Simulation summary

r²SCAN with independent particles and HSE06's gap run on beta-SnF2 (space group P212121) finished: electronic permittivity by independent particles = 3.26, Abbe number = 20.8, spread of the onset of absorption between polarisations = 0.01 eV, limiting solar efficiency of a film 500 nm thick = 0.0 %, absorption coefficient at 589 nm = 0.00 per μm
r²SCAN+rVV10 with independent particles and HSE06's gap run on Sn3S2Br2 (space group C2/m, #12) finished: electronic permittivity by independent particles = 8.58, spread of the onset of absorption between polarisations = 0.43 eV, limiting solar efficiency of a film 500 nm thick = 18.4 %, absorption coefficient at 589 nm = 2.90 per μm
r²SCAN+rVV10 with independent particles and HSE06's gap run on W3P2Se6F6 (space group P321, #150) finished: electronic permittivity by independent particles = 6.80, spread of the onset of absorption between polarisations = 1.31 eV, limiting solar efficiency of a film 500 nm thick = 21.1 %, absorption coefficient at 589 nm = 7.72 per μm
r²SCAN with independent particles and r²SCAN's gap run on Ca3BiSb (space group R-3, #148) finished: electronic permittivity by independent particles = 8.13, spread of the onset of absorption between polarisations = 0.31 eV